Calculated properties

When MoFeSn (No. 194) is calculated with PET-OMat-S (machine-learned potential), the volume is 15.8 Å³ per atom.